## LaSb2As3 in P-6m2
DFT-LDA results
min. optical phonon freq. at Γ (imag. as negative): 23.06 cm⁻¹

## rhombohedral graphite (C) in R-3m, +2% biaxial strain in the (0001) plane
r2SCAN+rVV10 results
min. optical phonon freq. at Γ (imag. as negative): 875.2 cm⁻¹

## InGaPAs in P-4m2, -3.6% biaxial strain in the (110) plane
GFN1-xTB (tight binding) results
min. optical phonon freq. at Γ (imag. as negative): 26.11 cm⁻¹

## MoSi4C5 in P3m1
MACE-MPA-0 (machine-learned potential) results
min. optical phonon freq. at Γ (imag. as negative): 99.20 cm⁻¹

## magnesium germanium nitride (MgGeN₂) in R3m
PW91 results
min. optical phonon freq. at Γ (imag. as negative): 154.4 cm⁻¹

## ordered In₀.₇₅Ga₀.₂₅Sb in Cm
MACE-MPA-0 (machine-learned potential) results
min. optical phonon freq. at Γ (imag. as negative): 37.52 cm⁻¹

## wurtzite indium arsenide in P6₃mc, (0001) plane strained biaxially by +1%
GFN1-xTB (tight binding) results
min. optical phonon freq. at Γ (imag. as negative): 17.39 cm⁻¹

## YGaAlN3 in P3m1
PET-OMat-S (machine-learned potential) results
min. optical phonon freq. at Γ (imag. as negative): 54.24 cm⁻¹

## trigonal selenium, (101̄0) plane strained biaxially by -2.4%
PBE+D3(BJ) results
min. optical phonon freq. at Γ (imag. as negative): 130.4 cm⁻¹

## Mg₂Sn₂GeO₈ in C2/m
MACE-MPA-0 (machine-learned potential) results
min. optical phonon freq. at Γ (imag. as negative): 116.5 cm⁻¹

## 2H-SiC in P63mc
GFN1-xTB (tight binding) results
min. optical phonon freq. at Γ (imag. as negative): 232.6 cm⁻¹

## WMoTe4 in Cm, at 4 GPa
PBE+D3(BJ) results
min. optical phonon freq. at Γ (imag. as negative): 74.23 cm⁻¹

## ordered HgS₀.₅Te₀.₅ in P4/mmm
CHGNet 0.3.0 (machine-learned potential) results
remark: doubtful: it relaxed to a cell whose proportions differ from the given one's by over 8%
min. optical phonon freq. at Γ (imag. as negative): -142.5 cm⁻¹

## NaYAsBr in P4/mmm, -3% biaxial strain in the (001) plane, other dimensions held
DFT (PBEsol) results
min. optical phonon freq. at Γ (imag. as negative): 63.71 cm⁻¹

## InSbSeTe₂, two-dimensional (2D) nanosheet
PET-OMat-S (machine-learned potential) results
min. optical phonon freq. at Γ (imag. as negative): 17.80 cm⁻¹

## ordered Cd₀.₅Zn₀.₅O in P3m1, biaxially strained by +2.4% in the (0001) plane, cell otherwise fixed
PET-OMAD-S (machine-learned potential) results
min. optical phonon freq. at Γ (imag. as negative): 72.17 cm⁻¹

## cubic potassium cadmium fluoride
DFT (PBE) results
min. optical phonon freq. at Γ (imag. as negative): -31.09 cm⁻¹
mean high-frequency relative permittivity: 2.303
orientationally averaged refractive index in the long-wavelength limit: 1.518
extraordinary minus ordinary refractive index: 0.000
measured: KCdF3 (Pnma): refractive index = 1.46 (at 589 nm)

## K₂NaCl₃ in P3̄m1, (0001) plane strained biaxially by -0.75%
DFT (PBEsol) results
min. optical phonon freq. at Γ (imag. as negative): 77.08 cm⁻¹
mean high-frequency relative permittivity: 2.465
orientationally averaged refractive index in the long-wavelength limit: 1.570
extraordinary minus ordinary refractive index: 0.006

## Al4As3Sb in R3m, at 8 GPa
DFT-LDA results
min. optical phonon freq. at Γ (imag. as negative): 39.81 cm⁻¹

## GeBrI, sheet
DFT (PBEsol) results
min. optical phonon freq. at Γ (imag. as negative): 78.78 cm⁻¹

## tetragonal tungsten trioxide in P4/nmm, (110) plane strained biaxially by -1.5%
DFT (PBE) results
min. optical phonon freq. at Γ (imag. as negative): -219.2 cm⁻¹

## wurtzite indium nitride in P6₃mc
r2SCAN meta-GGA results
min. optical phonon freq. at Γ (imag. as negative): 87.00 cm⁻¹

## In6GaAlN8 in P3m1
GFN1-xTB (tight binding) results
min. optical phonon freq. at Γ (imag. as negative): 60.93 cm⁻¹

## lithium bromide (LiBr) in I4/mmm, at the lattice parameters of LiCl
rev-vdW-DF2 results
min. optical phonon freq. at Γ (imag. as negative): 65.04 cm⁻¹